Calculated properties

compound	space group	system	method	remark	result
Ag4InBi	F-43m	Mg substituting for In, 1 in 4	r²SCAN	-	theoretical gap between filled and empty levels 0.000 eV
ordered In0.375Ga0.25Al0.375P	Pm, #6	neutral native phosphorus interstitial, simulation box of 32 atoms	r²SCAN	-	theoretical gap between filled and empty levels 0.000 eV
HRhS2	-	substitutional phosphorus on the sulfur site (4-fold site) in a sheet, 1-in-16 replacement	HSE06	-	theoretical gap between filled and empty levels 0.000 eV
Hg3SSe2	Cm, #8	substitutional indium on the mercury site (next to 1 S and 3 Se), 1-in-18 replacement	PBEsol+D3(BJ)	-	theoretical gap between filled and empty levels 0.000 eV
ordered GaTe0.75S0.25	P-3m1, #164	substitutional zinc on the gallium site (site 2 of 4), 1-in-24 replacement	HSE06+D3(BJ)	doubtful	theoretical gap between filled and empty levels 0.000 eV
HgZnTe2	P3m1	Sb substituting for Te (next to 4 Hg), 1 in 16	r²SCAN	-	theoretical gap between filled and empty levels 0.000 eV
Hg5SeTe4	Cm	Cd substituting for Hg (site 5 of 5), 1 in 15	HSE06	-	theoretical gap between filled and empty levels 0.083 eV
Pt4TiS10	P-3m1, #164	neutral platinum vacancy (site 1 of 2), simulation box of 45 atoms	r2SCAN+D3(BJ)	-	theoretical gap between filled and empty levels 0.000 eV
Pb5Sn2Se7	C2/m	-	r²SCAN	-	theoretical gap between filled and empty levels 0.182 eV
β-V2O5	P21/m	Li substituting for V (4-fold site), 1 in 8	HSE06+D3(BJ)	-	theoretical gap between filled and empty levels 1.006 eV; net spin moment of the cell 4 μB; largest spin moment on one atom 1.227 μB
Cd4Zn2S5Te	P1	N substituting for S (site 5 of 5), 1 in 10	r²SCAN	-	theoretical gap between filled and empty levels 0.000 eV
NiPtTi2Ge2	P-4m2, #115	neutral germanium antisite on the nickel site, simulation box of 24 atoms	HSE06	doubtful: the moment doesn't fit the electron count, so bands are partly filled on this k-mesh	theoretical gap between filled and empty levels 0.000 eV; net spin moment of the cell 2.75 μB; largest spin moment on one atom 0.537 μB